Computed values

mBEEF gives intermetallic TiPtAl₂ (P4/mmm) an enthalpy of formation of -0.9 eV per atom.

r2SCAN-L gives intermetallic WNi₂Au (P4/mmm) (remark: doubtful: it includes the strain energy of another functional's geometry) an enthalpy of formation of 0.1 eV per atom.

vdW-DF-cx gives Co₂PtPdSi₂ (cobalt platinum palladium silicide) (P4mm) an enthalpy of formation of -0.6 eV per atom.

DFT-PBEsol predicts that InAl₃N₂P₂ (P3m1) has an enthalpy of formation of -0.4 eV per atom.

DFT-HSE06 gives CaAlSi (calcium aluminum silicide) (Imma) an enthalpy of formation of -0.3 eV per atom.

DFT-PBEsol predicts that Mg6ZrTe8 (Fm-3m) has an enthalpy of formation of -0.8 eV per atom.

When AuCu3 (phase not stated) is measured, the formation enthalpy is -6.84 kcal/mol (298.15 K). DFT-r2SCAN gives AuCu3 (Pmmm) an enthalpy of formation of 0.0 eV per atom.

Experimentally, AuIn (phase not stated) has a formation enthalpy of -10.8 kcal/mol (298.15 K). DFT-r2SCAN predicts that intermetallic AuIn (P1̄) has an enthalpy of formation of -0.2 eV per atom.

r2SCAN+rVV10 gives Ti₃S₄Te₂ (P3̄m1) an enthalpy of formation of -1.3 eV per atom.

DFT-PBEsol gives Ba₂CaSeO₆ (Fm3̄m) an enthalpy of formation of -2.3 eV per atom.

DFT (LDA) predicts that Sc₂InYN₄ (scandium indium yttrium nitride) (P2/m) has an enthalpy of formation of -1.6 eV per atom.

DFT-r2SCAN gives Ti2TaSi3 (P2/m) an enthalpy of formation of -0.4 eV per atom.